DFT results

- H/Ge(111) at a coverage of one H on every top-layer Ge atom, etch step (*Ge)2Ge(OH)2 + H2O(g) + H2O(g) → (*Ge)Ge(OH)3 + *GeH + H2O(g) (H2O breaking the Ge-Ge back bond, with a second H2O as the proton's relay; once the site has reacted with 1 H2O), simulation cell of 1.25 nm²: r2SCAN+rVV10 (remark: not checked against measurements) co-adsorption energy of both molecules before reaction (negative if bound) -1.02 eV, reaction energy (from the separated reactants to the separated products) 0.28 eV, reaction energy (from the separated reactants to the separated products, at the best site found) 0.20 eV, reaction energy (from the separated reactants to the adsorbed products, before desorption) -0.19 eV, desorption energy of the gaseous product 0.47 eV